Formula & Symmetry & Case & Theory & Remark & Result & lab value \\
\hline
(001)-oriented Pd$_8$AuSn$_2$ surface & Immm & thickness t = 17.9 Å & r2SCAN meta-GGA & - & E$_{vac}$ − E$_F$ 4.81 eV & - \\
Na2CdSTe & P3m1 & (11-20) surface, 9.1 Å film & DFT (PBEsol) & - & ionization energy 4.65 eV & - \\
In2Te & Cmcm & - & PET-MAD-S 1.6 (machine-learned potential) & - & ΔE$_f$ -0.26 eV per atom & In2Te (phase not stated): formation enthalpy -19 kcal/mol, or -0.275 eV/atom (298 K) \\
Mg$_3$Pt$_{12}$Ag & P4/mmm & neutral magnesium on the platinum site (site 3 of 5), relative to the pure elements, supercell of 32 atoms & r2SCAN meta-GGA & - & defect formation energy -0.78 eV & - \\
Y$_3$BiMo$_4$N$_{12}$ & C2 & - & DSH & - & onset of the high-absorption region (α ≥ 10/μm) 2.695 eV; R(589 nm) 26.94 %; index of refraction at 589 nm 3.158; extinction coefficient at 589 nm 0.000; index of refraction at 193 nm 2.331; extinction coefficient at 193 nm 1.734 & - \\
Ta$_2$PdS$_6$ & C2/m & - & HSE06+D3(BJ) & - & DOS near E$_F$ (about ±0.4 eV) 0.048 states/eV per atom & - \\
AgCuIn$_2$Te$_4$ & I$\bar{4}$2m & - & r2SCAN meta-GGA & - & ΔE$_f$ -0.37 eV per atom & - \\
(10$\bar{1}$0)-oriented HfPdIn surface & P$\bar{6}$2m & thickness t = 6.6 Å & r²SCAN+SOC & - & DOS near E$_F$ (about ±0.2 eV) 0.851 states/eV per atom & - \\
GaAl3N2P2 & P3m1 & - & r2SCAN meta-GGA & - & mean atomic volume 15.3 Å³ per atom & - \\
CoTi2Ge2 & P4/mbm & - & DFT-LDA & - & DOS near E$_F$ (about ±0.2 eV) 0.590 states/eV per atom & - \\
(100)-oriented Zr$_5$Cu$_2$Al surface & I4/mmm & thickness t = 4.3 Å & HSEsol & doubtful: it includes the strain energy of another functional's geometry & γ$_{surf}$ 1.66 J/m² & - \\
CaPd$_3$Au$_2$ & R$\bar{3}$m & - & DFT (PBEsol) & without LO-TO splitting & ω$_{max}$(Γ) 234 1/cm & - \\